Calculated properties

HSE06 gives a Mg–P defect pair (MgSi–PSi) in 4H-SiC in P6_3mc (4H polytype, charge 0, spin 1/2, on the quasi-cubic site of Si and the quasi-cubic site of Si, about C1 symmetry, nucleus: Mg with 4 C at 2.06 to 2.19 Å, part of the defect, 2.19 Å from the atom with the most spin) (remark: the isotropic part lacks core polarization) an isotropic part of the ²⁵Mg hyperfine tensor of 5.54 MHz and an axial component b of the ²⁵Mg hyperfine tensor (A∥ = A_iso + 2b) of -3.22 MHz.